We ran r2SCAN+rVV10 on a 5-atom Co cluster on α-cristobalite SiO2(101) with 4.9 Cl per nm² (lowest flat-lying form) (remark: the flat form may be barely stable, or a saddle) and found that its shortest Co-Co distance within the cluster is 2.26 Å, its shortest distance to a surface Cl atom is 2.44 Å, its net Bader charge on the cluster is 0.14 e, its net Hirshfeld spin moment on the cluster is 10.9 μB and its adhesion energy against the free cluster frozen in this shape (positive if bound) is 0.97 eV.

When the clean m-WO$_{3}$(001) surface with an adsorbed Co_6 cluster (energetically best arrangement flat on the substrate) is calculated with r2SCAN+rVV10 (remark: may include a change of the surface itself; an atom lies within the surface; the flat form isn't level), the shortest Co-Co distance within the cluster is 2.24 Å, the shortest distance to a surface O atom is 1.83 Å, the net Bader charge on the cluster is 3.21 e, the net Hirshfeld spin moment on the cluster is 11.9 μB and the adhesion energy against the free cluster frozen in this shape (positive if bound) is 9.36 eV.

When Co_5 on clean RuAl(110) (most stable 3D or vertical isomer) is calculated with PBEsol, the shortest Co-Co distance within the cluster is 2.28 Å, the shortest distance to a surface Al atom is 2.36 Å, the net Bader charge on the cluster is -0.72 e, the net Hirshfeld spin moment on the cluster is 9.3 μB and the adhesion energy against the free cluster frozen in this shape (positive if bound) is 11.19 eV.

When a supported Co_3 cluster on Mo(110) with a half-monolayer (2×1) adlayer of O in 3-fold hollows (lowest-energy isomer located, incl. any surface reaction) is calculated with r2SCAN+rVV10 (remark: it reacts with the surface, and a lower structure may well be missing), the shortest Co-Co distance within the cluster is 2.36 Å, the shortest distance to a surface O atom is 1.86 Å, the net Bader charge on the cluster is 0.57 e, the net Hirshfeld spin moment on the cluster is 5.8 μB and the adhesion energy against the free cluster frozen in this shape (positive if bound) is 6.90 eV.